Task: estimate the optB88-vdW on rev-vdW-DF2 geometries result for an ordered monolayer of the thiol C10H5F17S (R-SH → RS* + ½ H2, R = 1H,1H,2H,2H-perfluorodecyl) on clean Mo(110) (molecules packed at 3.58 per nm², 1 to a cell) (remark: this kind of calculation missed its lab check; such changes were mostly too negative; noisy by about 0.05 eV).
Answer: work function shift ΔΦ on coating 0.00 eV

Q: What does rev-vdW-DF2//r²SCAN+rVV10 give for NH3 adsorbed on GaN(0001), with H on three in four of the top Ga atoms (coverage 0.95 × 10¹⁴ cm⁻², molecular state) (remark: not checked against measurements; the slab has an unscreened polarization field)?
A: The adsorption energy (negative if bound) is -1.78 eV.

Q: What does LAK on r²SCAN geometries give for a Zn atom (bonded to 5 O; 2.27 Å from the defect) at interstitial H (charge -1; as a hydroxyl; nearest metals Zn at 2.3 Å, In at 2.4 Å, In at 2.7 Å, In at 2.8 Å and In at 3.0 Å) in amorphous In-Ga-Zn oxide (In:Ga:Zn = 3:1:2) (remark: such values missed their lab check; a learned potential made the glass; metals trap two of the electrons, and in HSE06 such forms are almost never as stable as charge +1; includes a lasting rearrangement of the glass)?
A: The ⁶⁷Zn quadrupole coupling C_Q (eQV_zz/h) is 16.2 MHz.

Q: What does ωB97M-V//r²SCAN+rVV10 give for the reaction Hf* + 4 F* + 2 Hhfac(g) → Hf vacancy + HfF2(hfac)2(g) + 2 HF(g) at a top Hf atom (originally bonded to 6 F) on amorphous HfF$_4$ (1.39 nm² surface cell) (remark: r2SCAN+rVV10 missed its lab check on which materials etch; one site of one small amorphous model)?
A: The overall reaction energy per atom removed is 2.42 eV.

Q: What does PBEsol on r²SCAN geometries give for Ni migration by the vacancy mechanism in TiN in Fm-3m (on N's site, paired with a vacancy of N, rich limits set by the pure elements or spontaneous vacancies, ignoring other compounds) (remark: the same calculation in r2SCAN missed its lab check; diffusion in real samples may be far faster)?
A: The activation energy for diffusion including vacancy formation in the titanium-rich limit is 2.68 eV and the activation energy for diffusion including vacancy formation in the nitrogen-rich limit is 5.22 eV.

Task: estimate the rev-vdW-DF2 result for SiCl$_3$I* dissociation into SiCl$_3$* and I* on the Si-terminated C49-TiSi$_2$(021) surface (a < c < b) (remark: not checked against measurements).
Answer: energy of reaction with all species adsorbed separately -1.48 eV

Q: What does RPBE on rescaled r²SCAN geometries (VASP) give for Sn on Al's site at the intrinsic stacking fault on (111) in Al in Fm-3m (relative to its site in the bulk) (remark: not checked against measurements)?
A: The relative energy of the site with local hexagonal stacking at a distance of 1.2 Å from the middle of the fault is -0.089 eV and the site energy at 3.5 Å from the fault center (cubic stacking) is -0.013 eV.

Task: estimate the ωB97M-V/SMD//B3LYP-D4 result for the second intermediate in the aqueous cleavage of the Si-N bond of Si(NH2)3-N(SiH3)2 (a cluster model of silicon nitride) by HF with acetic acid (3 further explicit waters, etchant at 1 mol/L, its parts already together, associative path; at this point: adduct).
Answer: Wiberg bond order between the central Si and the leaving N 0.73, charge of the central Si in Knizia's intrinsic atomic orbital scheme 1.77 e, IAO partial charge of the leaving nitrogen atom -1.33 e and Wiberg bond index (WBI) for the new Si-F bond 0.48

Task: estimate the r²SCAN+rVV10 result for a freestanding HfO$_2$ membrane with (100) faces and 6 cation layers, derived from the polar oIII polymorph (Pca2_1) (polar axis ∥ c, surface O-to-F exchange (2 F per O) at a coverage of 1 exchanged O per 25 Å² on each face) (remark: not checked against measurements).
Answer: (d_1,2 − d$_{bulk}$)/d$_{bulk}$ for cation planes numbered from the surface (mean over both sides of the slab) 0.3 %, (d_2,3 − d$_{bulk}$)/d$_{bulk}$ for cation planes numbered from the surface (mean over both sides of the slab) 0.3 % and (d_3,4 − d$_{bulk}$)/d$_{bulk}$ for cation planes numbered from the surface (mean over both sides of the slab) 0.2 %

Q: What does r2SCAN meta-GGA give for the hcp Ru(0001) / 7.1 O atoms per nm² / fcc Rh(111) junction (ordered bottom → top, strained ≤0.3%, close-packed directions in parallel) (remark: this method missed its lab check; an idealized interface; the parted faces rebuild; it has moments that may be an artifact)?
A: The W$_{sep}$ at the weakest cut is 2.63 J/m^2.

Q: What does HSE06 hybrid DFT give for a complex of an aluminum substitutional and a platinum substitutional in diamond cubic Si in Fd$\bar{3}$m (charge 0, spin 1/2, about C1 symmetry, nucleus: Si with 3 Si at 2.34 to 2.36 Å and 1 Pt at 2.35 Å, with the most spin) (remark: the isotropic part lacks core polarization)?
A: The ²⁹Si HFC A$_{xx}$ (principal value of smallest magnitude) is -43.2 MHz, the median-magnitude eigenvalue of A(²⁹Si) is -44.1 MHz and the largest-magnitude principal value of the ²⁹Si hyperfine tensor is -121 MHz.

Q: What does r²SCAN+rVV10 give for a surface Ir atom (bonded to 9 Ir, and to Se of the adsorbate; 0.1 Å above the adsorbate-free surface's top heavy atom; one of 2 alike) beside reacted H2Se (split into Se (on Ir) and 2 × H (on Ir)) on clean Ir(111) (coverage 0.98 × 10¹⁴ cm⁻²) (remark: other products may be lower)?
A: The smallest bond length d(Ir–Ir) is 2.66 Å, the max. Ir-Ir bond distance is 2.79 Å and the Ir–Se bond length to the adsorbate is 2.43 Å.

Q: What does r²SCAN+rVV10 give for the etch step (*Ge)(*GeH)(*Si)Si(OH) + H2O(g) + H2O(g) → (*GeH)(*Si)Si(OH)2 + *GeH + H2O(g) (H2O breaking the Si-Ge back bond, with a second H2O as the proton's relay) on Si$_{0.5}$Ge$_{0.5}$(100) surface with OH on the Si atom and H on the Ge atom of every dimer, on alternating sides of the dimer row (target Si bound before the step to O at 1.66 Å, another Si at 2.36 Å and two Ge neighbours at 2.39 and 2.47 Å, 2.39 Å bond severed, in-plane cell area 1.22 nm²) (remark: one random arrangement of the alloy)?
A: The Si-O distance at the transition state (a bond that the reaction forms) is 1.70 Å, the O-H distance at the transition state (a bond that the reaction forms) is 1.03 Å, the Ge-H distance at the transition state (a bond that the reaction forms) is 1.83 Å, the O-H distance at the transition state (a bond that the reaction breaks, shorter of two) is 1.20 Å, the O-H distance at the transition state (a bond that the reaction breaks, longer of two) is 1.48 Å and the scissile Si–Ge bond length in the transition structure is 3.50 Å.

Q: What does RPBE//rev-vdW-DF2 give for the reaction Ru(EtCp)(dmpd)* → Ru(CH3C(CH)CHC(CH2)CH3)(EtCp)* + H* on Ru(0001) precovered with 7.5 O per nm² (1.59 nm² cell, dmpd: 2,4-dimethylpentadienyl) (remark: any barrier to entering the layer is left out)?
A: The E$_{TS}$ relative to the gas-phase reactant is 1.99 eV.

Task: estimate the HSE06 hybrid DFT result for Mg-for-Si substitution in a freestanding monolayer of MoSi$_2$N$_4$ (remark: depends on the cell's size; not checked against measurements).
Answer: formation energy when neutral (from hcp Mg and diamond-structure Si) 3.33 eV

Q: What does PBE0-D4//rev-vdW-DF2 give for solid W(iPr-guan)(C3H7N)Cl3 (C3H7N has SMILES CC(C)[N-2]) (ordered representation of a disordered molecular crystal, in space group P$\bar{1}$, primitive cell containing 2 formula units) (remark: the same calculation in rev-vdW-DF2 missed its lab check on differences between like compounds)?
A: The electronic energy change on sublimation (no vibrational terms) is 123.6 kJ/mol, the sublimation enthalpy at 298 K from the static energy with a −2RT correction is 118.6 kJ/mol and the D4 contribution to ΔE$_{sub}$ (static) is 117.4 kJ/mol.

Task: estimate the r2SCAN meta-GGA result for Ga on Ti's site in cubic SrTiO3 in Pm-3m (remark: this charge state isn't settled).
Answer: Ga–O nearest-neighbour bond length for charge 0 1.93 Å and off-center displacement of Ga (charge state 0) 0.05 Å

Task: estimate the r2SCAN meta-GGA result for an O atom (bonded to 3 In at 2.06 to 2.15 Å) in amorphous In2O3 (defect-free, quenched sample 1) (remark: such values missed their lab check; a learned potential made the glass).
Answer: oxygen-17 quadrupolar coupling C_Q 5.19 MHz and electric field gradient asymmetry parameter 0.66

Q: What does RPBE ΔSCF on r²SCAN+rVV10 geometries give for an F atom (bonded to Si of the surface; one of 2 alike) of reacted XeF2 (split into Xe (on Ni) and 2 × F (on Si)) on NiSi(010) (clean surface, Pnma indexing, b = shortest axis) (coverage 0.89 × 10¹⁴ cm⁻²) (remark: its lab check passed, but had no case like this; the thin slab distorts; the surface is metastable, as it has a lower form; other products may be lower)?
A: The F 1s XPS peak position on a Fermi-referenced binding-energy scale calibrated with one measured line is 684.99 eV.

Task: estimate the PBEsol ΔSCF on r²SCAN+rVV10 geometries result for a C atom (bonded to H and 2 C, and to Zn of the surface) of intact adsorbed MgCp2 on pristine am-InGaZnO$_4$ surface (coverage 0.86 × 10¹⁴ cm⁻²) (remark: not checked against measurements; one small patch, and a learned potential made the glass; partly dissociated, with a bond stretched by over 18%; at best metastable, as a reacted form is lower).
Answer: C 1s binding energy shift relative to C bonded to H, 2 C and Mg in gas-phase MgCp2 -0.16 eV

Task: estimate the r2SCAN meta-GGA result for an excess hydrogen atom in a-Pd$_{78}$Cu$_6$Si$_{16}$ (one simulation cell, energetically preferred site, four Pd atoms at 1.81, 1.81, 1.87 and 1.87 Å, ZPE neglected) (remark: this method missed its lab check on diffusion barriers; a learned potential made the glass).
Answer: incorporation energy per atom at the most stable site (H$_2$ gas reference) -0.21 eV

Task: estimate the r²SCAN+rVV10 result for P on As's site in monoclinic As2Se3 in P21/c (on the 4e site with 3 Se neighbours at a mean 2.42 Å).
Answer: Q$_{Bader}$(P), q = 0 0.38 e

Task: estimate the HSE06-D3(BJ)//r²SCAN+rVV10 result for H2 adsorbed on amorphous Si$_3$N$_4$ substrate (NH$_2$ density 4.3/nm², NH density 4.3/nm²) after HF-eliminating chemisorption of the MoOF$_4$ precursor on N-H* to give N-MoOF$_3$* (1.16 nm² supercell) (remark: not checked against measurements; one patch of a glass that a learned potential made; the slab has a lower form).
Answer: adsorption energy of the intact molecule, negative when bound -0.11 eV

Task: estimate the rev-vdW-DF2 result for substitutional F on the Se site in freestanding 1T-ZrSe$_2$ monolayer (remark: depends on the cell's size; not checked against measurements).
Answer: E^f[D^0] with F$_2$ gas and solid Se as reservoirs -2.70 eV

Task: estimate the r2SCAN meta-GGA result for antipolar o-ZrO$_2$ (Pbca) containing 12.5% Y and 6.25% Ce on a cation basis plus compensating V_O on 3.12% of the O sublattice (zero external stress, random alloy modelled by one Zr$_{26}$Y$_4$Ce$_2$O$_{62}$ SQS) (remark: the antipolar phase is strongly distorted).
Answer: shortest axis of the pseudocubic unit cell 5.127 Å, intermediate pseudocubic lattice constant 5.185 Å and longest cell edge in the pseudocubic setting 5.270 Å

Task: estimate the r²SCAN+rVV10 result for the reaction Ru(tmm)(CO)3 → Ru(tmm)(CO)2* + CO* (Ru(tmm)(CO)3 = tricarbonyl(trimethylenemethane)ruthenium) at a full inhibitor layer of acetylacetone (enol) (bound by Hacac → C5H7O2* + ½ H2; 2.7 per nm²) on clean Cu(111) (1.48 nm² supercell) (remark: not checked against measurements; the inhibitors move aside, over an unknown barrier).
Answer: reaction energy from the separated reactants to the adsorbed products -0.92 eV

Task: estimate the PBEsol on rescaled r²SCAN geometries result for cleavage along the (110) plane of NbAl$_3$ in I4/mmm (D022 structure, cut between atomic planes 1.35 Å apart, with Al outermost on one side and Nb and Al on the other) (remark: not checked against measurements; may be of another magnetic state).
Answer: relaxed work of separation W$_{sep}$ in the 1×1 surface cell (both surfaces combined) 3.96 J/m^2, ideal work of separation W$_{sep}$ to create two unrelaxed surfaces 4.61 J/m^2 and ideal cleavage strength (rigid separation, estimated at the opening where the r2SCAN stress peaks) 31.1 GPa

Q: What does HSE06 on r²SCAN geometries give for SiC in P6$_3$mc (4H, tensile loading ∥ [0001], uniaxial stress state) (remark: the same calculation in r2SCAN missed its lab check)?
A: The theoretical tensile strength (estimated at the strain of the r2SCAN stress peak) is 51.2 GPa.

Task: estimate the RPBE at r²SCAN's lattice result for Hf on Ga's site next to interstitial H in β-Ga2O3 in C2/m (charge 0, at a 6-fold site of Ga, Cs symmetry, local vibrational mode: the 2nd highest of 3).
Answer: harmonic wavenumber for a supercell of 80 lattice sites with single-k-point sampling 1305 cm^-1

Q: What does rev-vdW-DF2 give for the loss of one H atom from adsorbed CH$_3$CH to the Ni(111) surface, leaving CH$_2$CH* and H*?
A: The C-H bond length in the transition state (breaking bond) is 1.52 Å, the rigid-slab imaginary frequency at the first-order saddle point, given as a positive number is 922 cm^-1, the net Bader charge of the adsorbate at the transition state is -0.38 e and the ΔE$_{ZPE}$‡ for the forward reaction is -0.14 eV.

Task: estimate the PBE0-D3(BJ)//ωB97X-D3(BJ) result for dissociative electron attachment to gas-phase TeO(OH)$_2$ yielding O⁻ and Te(OH)$_2$ (remark: not checked against measurements).
Answer: thermodynamic energy threshold E$_{thr}$ at 0 K 2.68 eV

Task: estimate the DD-r²SCAN result for a complex of a lanthanum monovacancy and the hydrogen interstitial in hexagonal La$_2$O$_3$ (most favourable atomic arrangement for each defect charge) (remark: the pair may not be bound; not checked against measurements).
Answer: minimum eigenvalue of the elastic dipole tensor P(q = -4), electron chemical potential at the VBM (positive for a defect that expands the host) 8.6 eV, middle eigenvalue of the elastic dipole tensor, charge state -4, E$_F$ at the valence band maximum (positive for lattice expansion) 20.0 eV and largest principal value of the elastic dipole tensor in charge state -4 with the Fermi level at the VBM (positive for lattice expansion) 20.1 eV